First-principles data

With r²SCAN+rVV10, we obtain for the Ru/o-Hf0.5Zr0.5O2/Ru stack in short circuit ((111)-oriented Pca2_1 film, (0001)-oriented metal) (6 cation planes thick, ordered alloy, hcp Ru strained to fit the film, abrupt single-domain model, polarization counted from cubic fluorite, with 1/2 N added for each outermost cation at its top interface, polarized toward the top interface, at the interface that the polarization points toward) (remark: not checked against measurements) a 2D density of Hf(film)···Ru(electrode) close contacts of 15.5 per nm², a minimum distance between Hf in the film and Ru in the electrode of 2.87 Å, an average Hf(film)–Ru(electrode) contact distance of 3.42 Å, a 2D density of Zr(film)···Ru(electrode) close contacts of 13.3 per nm², a minimum distance between Zr in the film and Ru in the electrode of 3.00 Å and an average Zr(film)–Ru(electrode) contact distance of 3.38 Å.